Simulation summary

compound & space group & functional & result \\
\hline
HfNbSb & Pmmn & DFT-r2SCAN & unscreened Drude ħω_p 2.62 eV; minimum unscreened plasma energy over polarizations 2.07 eV; position of the lowest plasmon resonance 18.95 eV; α_s (opaque sample) 45 %; fraction of daylight transmitted by a 10-nm-thick film 20 %; hyperbolic bandwidth 0.00 eV \\
Nb2W3B2 & C2/m & DFT-r2SCAN & unscreened Drude ħω_p 3.77 eV; minimum unscreened plasma energy over polarizations 3.56 eV; position of the lowest plasmon resonance 23.71 eV; α_s (opaque sample) 41 %; fraction of daylight transmitted by a 10-nm-thick film 19 %; hyperbolic bandwidth 0.00 eV \\
WTcIr2 & Cmcm & DFT-r2SCAN & unscreened Drude ħω_p 5.28 eV; minimum unscreened plasma energy over polarizations 4.52 eV; α_s (opaque sample) 40 %; fraction of daylight transmitted by a 10-nm-thick film 12 %; hyperbolic bandwidth 0.00 eV; ⟨ε_2^inter⟩ (800–2500 nm) 37 \\
Au2Sn & Pnma & DFT-r2SCAN & unscreened Drude ħω_p 6.29 eV; minimum unscreened plasma energy over polarizations 6.04 eV; position of the lowest plasmon resonance 10.59 eV; plasmonic FOM (−Re ε/Im ε) at 633 nm 1.0; α_s (opaque sample) 22 %; fraction of daylight transmitted by a 10-nm-thick film 17 % \\
La2Ir2Al3 & C2/m & DFT-r2SCAN & unscreened Drude ħω_p 3.75 eV; minimum unscreened plasma energy over polarizations 2.77 eV; position of the lowest plasmon resonance 13.81 eV; plasmonic FOM (−Re ε/Im ε) at 633 nm 0.09; α_s (opaque sample) 44 %; fraction of daylight transmitted by a 10-nm-thick film 33 % \\
Y3Pd2 & P4/mbm & DFT-r2SCAN & unscreened Drude ħω_p 2.16 eV; minimum unscreened plasma energy over polarizations 1.77 eV; position of the lowest plasmon resonance 10.51 eV; plasmonic FOM (−Re ε/Im ε) at 633 nm 0.31; α_s (opaque sample) 41 %; fraction of daylight transmitted by a 10-nm-thick film 32 % \\
La2YMgN & P4/mmm & r2SCAN+rVV10 & unscreened Drude ħω_p 3.46 eV; minimum unscreened plasma energy over polarizations 3.13 eV; position of the lowest plasmon resonance 10.94 eV; plasmonic FOM (−Re ε/Im ε) at 633 nm 0.11; α_s (opaque sample) 47 %; fraction of daylight transmitted by a 10-nm-thick film 30 % \\
Ca2Cu3AlSi4 & P-4m2 & DFT-r2SCAN & unscreened Drude ħω_p 4.84 eV; minimum unscreened plasma energy over polarizations 2.09 eV; position of the lowest plasmon resonance 15.47 eV; α_s (opaque sample) 47 %; fraction of daylight transmitted by a 10-nm-thick film 27 %; hyperbolic bandwidth 0.05 eV \\
TiNiRhAu & Pmmm & DFT-r2SCAN & unscreened Drude ħω_p 2.51 eV; minimum unscreened plasma energy over polarizations 2.25 eV; position of the lowest plasmon resonance 12.24 eV; α_s (opaque sample) 36 %; fraction of daylight transmitted by a 10-nm-thick film 7 %; hyperbolic bandwidth 0.00 eV \\
LaPt3P & P4mm & DFT-r2SCAN & unscreened Drude ħω_p 3.88 eV; minimum unscreened plasma energy over polarizations 3.74 eV; position of the lowest plasmon resonance 13.89 eV; plasmonic FOM (−Re ε/Im ε) at 633 nm 0.32; α_s (opaque sample) 42 %; fraction of daylight transmitted by a 10-nm-thick film 31 % \\
Sc2MgPd & P4/mmm & DFT-r2SCAN & unscreened Drude ħω_p 4.21 eV; minimum unscreened plasma energy over polarizations 3.62 eV; position of the lowest plasmon resonance 11.65 eV; plasmonic FOM (−Re ε/Im ε) at 633 nm 0.44; α_s (opaque sample) 41 %; fraction of daylight transmitted by a 10-nm-thick film 40 % \\
SrRu4P12 & Im-3 & DFT-r2SCAN & unscreened Drude ħω_p 1.80 eV; position of the lowest plasmon resonance 19.47 eV; α_s (opaque sample) 61 %; fraction of daylight transmitted by a 10-nm-thick film 44 %; ⟨ε_2^inter⟩ (800–2500 nm) 15 \\
CaLa2Mg6 & P6/mmm & DFT-r2SCAN & unscreened Drude ħω_p 3.59 eV; minimum unscreened plasma energy over polarizations 3.13 eV; position of the lowest plasmon resonance 10.82 eV; plasmonic FOM (−Re ε/Im ε) at 633 nm 0.77; α_s (opaque sample) 31 %; fraction of daylight transmitted by a 10-nm-thick film 30 % \\
YNi2Al2 & P4/nmm & DFT-r2SCAN & unscreened Drude ħω_p 4.84 eV; minimum unscreened plasma energy over polarizations 3.56 eV; position of the lowest plasmon resonance 15.25 eV; plasmonic FOM (−Re ε/Im ε) at 633 nm 0.51; α_s (opaque sample) 35 %; fraction of daylight transmitted by a 10-nm-thick film 34 % \\
La2PdAu4Ga3 & P-4m2 & DFT-r2SCAN & unscreened Drude ħω_p 4.56 eV; minimum unscreened plasma energy over polarizations 3.33 eV; position of the lowest plasmon resonance 11.37 eV; plasmonic FOM (−Re ε/Im ε) at 633 nm 0.41; α_s (opaque sample) 36 %; fraction of daylight transmitted by a 10-nm-thick film 32 % \\
CaRhGe3 & I4mm & DFT-r2SCAN & unscreened Drude ħω_p 4.37 eV; minimum unscreened plasma energy over polarizations 4.08 eV; position of the lowest plasmon resonance 15.90 eV; plasmonic FOM (−Re ε/Im ε) at 633 nm 0.70; α_s (opaque sample) 38 %; fraction of daylight transmitted by a 10-nm-thick film 36 % \\